Ag1 Cu1 Mg1 Se1 Si1 Te3 in Pc | derived from a search for surface states (r²SCAN+rVV10) | surface band gap as a percentage of the bulk gap at the semi-local level 90 %
Be1 Se2 Zn1 in I-42d | derived from a search for surface states (r²SCAN+rVV10) (remark: may differ on a face or cut of like energy) | surface band gap as a percentage of the bulk gap at the semi-local level 96 %
ordered Cd₀.₅Zn₀.₅BeTe₂ in P2₁ | derived from a search for surface states (r²SCAN+rVV10) (remark: may differ on a face or cut of like energy) | surface band gap as a percentage of the bulk gap at the semi-local level 100 %
ordered In₀.₅Al₀.₅P in Pmn2₁ | derived from a search for surface states (r²SCAN) (remark: may differ on a face or cut of like energy) | surface band gap as a percentage of the bulk gap at the semi-local level 83 %